DFT results

Formula, Case, Method, Remark, Gibbs energy of activation at 25 °C taken as the largest increase from the reactants or any preceding minimum [kJ mol⁻¹], Base-10 logarithm of the per-bond Eyring rate in s⁻¹ at 25 °C and an etchant concentration of 1 mol L⁻¹
splitting of the silicon model compound SiH2(OH)-SiH2SiH3 at the Si-Si bond by HF in water, "3 additional explicit water molecules, 1 M etchant, associative mechanism", DLPNO-CCSD(T)/CBS//B3LYP-D4 plus ωB97M-V/SMD solvation, this method missed its lab check, 86.7, -2.4